Calculated properties

OsSc3C4 (C2/m, No. 12) (crystal structure from r²SCAN, cell edges b, c, a in order of increasing length) was studied in HSE06 + Boltzmann transport with a constant mean free path (remark: the same calculation in r2SCAN missed its lab check; may not be converged; so anisotropic that a polycrystal's value can lie far from the mean), where its ordinary weak-field Hall coefficient at 295 K (negative if electron-like) (averaged over directions) equals 2.96 ×10⁻¹⁰ m³/C. Within B3LYP-D4/C-PCM with no outer waters, the aqueous species PtCl5(OH)²⁻ (octahedral, S = 0) is found to have a shortest bond length from Pt to Cl of 2.369 Å, a longest bond length from Pt to Cl of 2.387 Å and a bond length from Pt to hydroxide of 2.025 Å.